First-principles data

Formula; Symmetry; System; Theory; Remark; N↑ − N↓ in the atom's Voronoi cell [electrons]; l = 0 projected spin population in the atom's PAW sphere [electrons]; Integrated d spin density inside the atomic PAW sphere [electrons]
HfO₂; Pca2₁; F_{O}-Y_{Hf} complex, charge +1, spin 1/2, on the O site with 3 Hf at a mean 2.10 Å, about C1 symmetry, nucleus: Y with 6 O at 2.19 to 2.36 Å and 1 F at 2.20 Å, part of the defect, 2.36 Å from the atom with the most spin; HSE06 hybrid DFT; the electron may be partly the host's own; -0.002; -0.001; -0.004